When NiSc2O5 (space group C2/c) is calculated with r2SCAN+U, the magnetic moment per atom is 0.00 Bohr magnetons per atom.

When Ga3RhO6 (space group No. 146) is calculated with r2SCAN+rVV10, the magnetic moment per atom is 0.00 Bohr magnetons per atom.

We ran r2SCAN+rVV10 on Co2Te3 (space group C2/m) and found that its magnetic moment per atom is 0.00 Bohr magnetons per atom.

We ran r2SCAN meta-GGA on Sc6Ni8Ru8Si7 (space group No. 225) and found that its magnetic moment per atom is 0.00 Bohr magnetons per atom.